compound; symmetry; case; method; remark; result
Hf3Ti3Ge2Si; P-62m; (10-10) surface, 6.0 Å film; PET-OMat-S (machine-learned potential); -; E_surf 2.01 J m-2
ZrLu₂O₅ (001) surface; Cmcm, no. 63; 16.1 Å thick; PBEsol; -; CBM depth below vacuum 1.35 eV
FeMg₂H₆; Fm3̄m, no. 225; neutral Fe vacancy, simulation box of 36 atoms; r2SCAN; -; "avg. 1NN radial relaxation around the defect (+ outward, − inward) -0.138 Å; maximum host-atom displacement Δr_max 0.138 Å"
Al₃Ru; P4₂/mnm, no. 136; -; LDA; doubtful: the gap is so narrow that the bands may be crossed or inverted; calculated band-gap energy 0.13 eV